Computed values

r2SCAN meta-GGA gives RbAuSiH6 (space group P1, no. 1) an energy offset between the first and second valence bands of 0.17 eV.